[ωB97M-V//ωB97X-D3(BJ)] the gas-phase dissociative electron attachment e⁻ + CH2FI → CH2F⁻ + I (remark: not checked against measurements): 0 K thermochemical threshold energy = 1.98 eV